Simulation summary

| compound | symmetry | system | experiment | functional | result |
|---|---|---|---|---|---|
| Cs2CeCl6 | Fm-3m | - | - | r²SCAN+U | ρ_calc 3.35 g/cm3; ΔE vs. competing phases 5 meV per atom |
| Ba2Cd3Al | Pma2 | - | - | r²SCAN+rVV10 | magnetic moment 0.0 μB/atom |
| NiTeI6 | R3 | - | - | r²SCAN+rVV10 | ρ_calc 5.33 g/cm3; ΔE vs. competing phases 8 meV per atom; E_coh 2.22 eV/atom |
| Fe5NiAs6 | C2/m | - | - | r2SCAN meta-GGA | ΔE vs. competing phases 42 meV per atom; density of states at the Fermi energy 0.30 per eV per atom |
| FrRaCrF5 | I4/mmm | - | - | r²SCAN+U+rVV10 | maximum atomic magnetic moment μ_max 2.87 Bohr magnetons; saturation magnetization 0.00 T; energy of the lowest non-ferromagnetic order relative to the ferromagnetic state -66 meV per magnetic atom |
| AgIrO3 | Fd-3m | - | - | r2SCAN meta-GGA | magnetic moment 0.0 μB/atom |
| MnSb2 | P43212 | - | - | r²SCAN+rVV10 | cell volume per atom 28 Å3/atom |
| Hf2Rh5AlB2 | P4/mbm | - | - | DFT (PBE) | cell volume per atom 14 Å3/atom |
| HfAuCd | P-62m | - | - | r2SCAN meta-GGA | cell volume per atom 19 Å3/atom |
| double perovskite Ca2MnWO6 | - | - | - | r²SCAN+rVV10 | E_f -2.8 eV/atom |
| CaFe2O4 | C2221 | - | CaFe2O4 (Pnma): ordered moment = 4 μB (for Fe, 4.2 K) | r²SCAN+U | maximum atomic magnetic moment μ_max 3.69 Bohr magnetons; saturation magnetization 0.00 T; energy of the lowest non-ferromagnetic order relative to the ferromagnetic state -290 meV per magnetic atom |
| NaCaBiI6 | P312 | - | - | vdW-DF-cx | magnetic moment 0.0 μB/atom |
| CeNi2Si2 | I4/mmm | - | - | DFT (PBE) | magnetic moment 0.0 μB/atom |
| SrFe2O6 | P-31m | - | - | r2SCAN meta-GGA | maximum atomic magnetic moment μ_max 2.30 Bohr magnetons; saturation magnetization 0.00 T; energy of the lowest non-ferromagnetic order relative to the ferromagnetic state -105 meV per magnetic atom |
| PbCu2O2 | C2/c | - | - | r2SCAN meta-GGA | ε∞ (r2SCAN) 7.99 |
| TlInTe2 | I-42d | - | TlInTe2 (I4/mcm): band gap = 0.86 eV (indirect) | HSE06 hybrid DFT | calculated energy gap 1.9 eV |
| chalcopyrite MgSiP2 | I-42d | - | density = 2.296 g/cm³ (chalcopyrite, X-ray) | r²SCAN+rVV10 | ρ_calc 2.29 g/cm3; ΔE vs. competing phases -78 meV per atom; E_coh 3.95 eV/atom |
| MnCoAl2 | I4/mmm | - | - | DFT (PBE) | E_f -0.3 eV/atom |
| V3AsN | Cmcm | double counting: fixed, kelvin: 600 | V3AsN (filled Re3B type, Cmcm): band gap = 0 eV (a metal, no gap) | PBEsol+DMFT at 600 K with a fixed double counting, paramagnetic | DMFT bandgap Eg in the PM phase 0.0 eV; DMFT mass enhancement 1.3; DMFT Sommerfeld coefficient Cel/T per formula unit 14.9 mJ/(mol K²); largest long-lived local moment of the paramagnet along a single axis from dynamical mean-field theory 0.3 Bohr magnetons; highest DMFT-calculated instantaneous local moment along the quantization axis 1.87 Bohr magnetons |
| CuFeO(AsO4) | C2/c | - | - | r²SCAN+U | calculated energy gap 1.6 eV |
| Th(PO4)Cl | Pbcm | - | - | r²SCAN+rVV10 | E_f -3.1 eV/atom |
| FeNbSe3 | P21/m | - | - | r²SCAN+rVV10 | E_f -0.7 eV/atom |
| Cr3OsH2 | P-6m2 | - | - | DFT (PBE) | ρ_calc 10.83 g/cm3; ΔE vs. competing phases 35 meV per atom; E_coh 4.19 eV/atom; density of states at the Fermi energy 0.84 per eV per atom |
| Ni5Al3 | Im-3m | - | - | r2SCAN meta-GGA | magnetic moment 0.0 μB/atom |